Formula; Space group; Case; Method; Remark; Substitution energy [eV]
HfNbZn2; P4/mmm, tetragonal; Ta_Hf defect, sublattice concentration 1/8; r2SCAN; -; 0.4
As2O3; C2; Sn substituting for As, 1 in 12; r2SCAN+D3(BJ); -; 0.7
Sn3As2Se6; P-3, trigonal; Sb_Sn defect (6-fold site), sublattice concentration 1/9; r2SCAN; -; 1.2
Ba2Cd2As3; C2/m; Cu substituting for Cd (site 2 of 2), 1 in 12; HSE06; -; 0.9
1T-VS2; -; Ta_V defect, sublattice concentration 1/9; MACE-MPA-0 (machine-learned potential); doubtful: it includes the strain energy of another functional's geometry; -0.6
Cu3SbSe4; I-42m; P substituting for Sb, 1 in 4; r2SCAN; -; 0.5
W3Ru; Pm-3n; V substituting for W, 1 in 24; r2SCAN+SOC; -; -0.7
Mg6RhAg; C2/m, monoclinic; Zn_Mg defect (13-fold site), sublattice concentration 1/24; PET-OMat-S (machine-learned potential); -; 0.2
Ca4Al3Si; Pmm2, orthorhombic; As_Si defect, sublattice concentration 1/4; r2SCAN; -; -1.4
L12 Ni3Sn; Pm-3m; Zn substituting for Sn, 1 in 8; SCAN; doubtful: it includes the strain energy of another functional's geometry; 0.5
Ag4Cl3Br; I-42m, tetragonal; Te_Cl defect (site 2 of 2), sublattice concentration 1/12; BLYP+D3(BJ); doubtful: it includes the strain energy of another functional's geometry; 2.1
Ca4IrO6; R-3c, rhombohedral; Sn_Ir defect, sublattice concentration 1/4; r2SCAN+rVV10; -; -2.4